Calculated properties

Task: estimate the HSE06 result for Al replacing Hf complexed with Ta replacing Hf in baddeleyite-type hafnia (charge -1, spin 1/2, about C1 symmetry, nucleus: O with 1 Al at 2.10 Å, 2 Hf at 2.15 to 2.36 Å and 1 Ta at 2.23 Å, 2.23 Å from the atom with the most spin).
Answer: ¹⁷O HFC principal value Aii (lowest in magnitude) 3.00 MHz, principal component of A(¹⁷O) with the second-largest magnitude 4.99 MHz, oxygen-17 hyperfine interaction tensor eigenvalue farthest from zero -6.52 MHz and core contribution to the ¹⁷O Fermi contact term 1.16 MHz

Task: estimate the HSE06 result for Hf replacing Al complexed with Si replacing Al in α-aluminum oxide (No. 167) (charge -1, spin 1/2, about C3 symmetry, nucleus: O with 4 Al at 1.83 to 1.99 Å, 4.14 Å from the atom with the most spin, mean of 3 alike) (remark: this charge is never the stable one).
Answer: ¹⁷O HFC principal value Aii (lowest in magnitude) -5.11 MHz, principal component of A(¹⁷O) with the second-largest magnitude -5.14 MHz, oxygen-17 hyperfine interaction tensor eigenvalue farthest from zero -6.60 MHz and core contribution to the ¹⁷O Fermi contact term 0.19 MHz